First-principles data

trigonal Cs2Sb2B2O7 (P-3m1) / r2SCAN / energy separation between the two highest valence bands: 0.01 eV